Simulation summary

According to rev-vdW-DF2, a nanosheet of CdI2-type Br$_2$Fe (P$\bar{3}$m1, No. 164) (5-layer) has a work function of 5.42 eV.